Computed values

Within r2SCAN, titanium on the hafnium site paired with the oxygen vacancy in monoclinic hafnium dioxide (on O bonded to 3 Hf at 2.08 Å on average, magnetization 1 μB per cell at charge +1 and 2 μB per cell at charge 0) (remark: the spin is unsure; such energies were too low in their lab check) is found to have a vertical emission energy for recombination of a conduction band electron with the defect in charge state +1 of 0.31 eV and a vertical photoionization energy for electron emission from charge state 0 of 2.03 eV.